Simulation summary

With r2SCAN, we obtain for a Zn atom (with a share of the trapped electrons; neighbours O at 1.92, 1.95 and 2.41 Å; nearest metal Ga at 2.57 Å; 1.67 Å from the defect) at an O vacancy (charge 0; the missing O was bonded to 1 In, 2 Ga and 1 Zn; nearest metals Zn at 1.7 Å, Ga at 1.8 Å, Ga at 1.9 Å, In at 2.5 Å and Zn at 3.7 Å) in amorphous InGaZnO4 with a low mass density of 5.24 g cm⁻³ (remark: such values missed their lab check; a learned potential made the glass) a ⁶⁷Zn C_Q of 37.2 MHz and an EFG tensor asymmetry of 0.24.